We ran r2SCAN+rVV10 on a film of ScNi2(100) [Fd-3m] on HfO2(100) [P42/nmc], lattice match 3 and found that its smallest cross-interface atomic separation is 2.06 Å and its interface dipole Δ is 0.661 eV.
When monolayer BiITe stacked on monolayer PtSSe is calculated with HSE06 with r2SCAN's spin-orbit shift, the theoretical E_g(PtSSe) is 2.11 eV and the theoretical E_g(BiITe) is 1.17 eV.
We ran r2SCAN+rVV10 with HSE06 band edges on YOF(0001) [R-3m]/CaTe(100) [Fm-3m] and found that its E_v(YOF) - E_v(CaTe) is -3.62 eV and its E_c(YOF) - E_c(CaTe) is 1.02 eV.
We ran r2SCAN+rVV10 on the K(110)–HfO2(101) (tetragonal zirconia structure) interface (remark: this method failed a lab check: a work of adhesion's change between two substrates) and found that its separation work is 0.370 J m⁻², its adhesion energy W_ad (capped at twice the metal's surface energy) is 0.265 J m⁻² and its θ_c is 0 deg.
When the a-Ca0.6Ta0.4O1.6/GaN interface is calculated with DFT (r2SCAN) (remark: a learned potential made the glass), the insulator density is 5.17 g/cm^3 and the high-frequency dielectric constant of the insulator is 3.35.
We ran r2SCAN+rVV10 with HSE06 band edges on HfSe2 on MoSeS and found that its E_c(HfSe2) - E_c(MoSeS) is -0.389 eV.
When Fm-3m TiN(100) on I-42d AgInTe2(110), fit 3 is calculated with r2SCAN+rVV10 with HSE06 band edges (remark: this method failed a lab check: a barrier's change between two metals on one substrate), the barrier height Φ_Bn is 0.526 eV and the barrier height Φ_Bp is 0.270 eV.
We ran r2SCAN+rVV10 on Pm-3m Pd3Sn(111) on P63/mmc MoTe2(0001) (remark: this method failed a lab check: work of separation) and found that its ideal work of separation (W_sep) is 0.896 J m⁻².
When a RuAl(100) [Pm-3m]/PbCl2(101) [Pnma] stack, lattice match 2 is calculated with r2SCAN+rVV10 with HSE06 band edges (remark: this method failed a lab check: a barrier's change between two metals on one substrate), the barrier height Φ_Bn is 1.09 eV and the barrier height Φ_Bp is 3.17 eV.
We ran r2SCAN+rVV10 on a film of ZnSnF6(01-12) [R-3] on Ca2SnO4(010) [Pbam] and found that its ideal work of separation (W_sep) is 1.31 J m⁻², its smallest cross-interface atomic separation is 1.88 Å and its interface dipole Δ is 3.67 eV.
When a film of Sr2Ta2O7(010) [Cmcm] on ZnSe(110) [F-43m] is calculated with r2SCAN+rVV10, the ideal work of separation (W_sep) is 0.786 J m⁻², the smallest cross-interface atomic separation is 2.08 Å and the interface dipole Δ is -1.38 eV.
When the (211) surface of Ti8W7 (P42/mnm) is calculated with DFT (r2SCAN), the E_vac − E_F is 3.5 eV.